DFT results

compound & case & theory & remark & C 1s binding energy (referenced to the vacuum level of the adsorbate-free surface, calibrated to one measured line) [eV] \\
\hline
In$_{2}$O$_{3}$(111) (bixbyite, hydroxylated, bridging OH: 3.4 nm⁻²) & C atom (in C9H24HfN3; bonded to 3 H and N; C-N 1.46 Å; one of 2 alike) of the adsorbed product of the step O-H* + Hf(NEtMe)4 → O-Hf(NEtMe)3* + HNEtMe, coverage 0.56 × 10¹⁴ cm⁻² & PBEsol ΔSCF on r2SCAN+rVV10 geometries & its lab check passed, but had no case like this; the product may have lower forms & 289.81 \\